DFT results

Calculations on ScSe₃ (Cmcm) with vdW-DF2 yield a D(E) averaged from about 0.2 eV below to about 0.2 eV above EF of 0.170 states/eV per atom.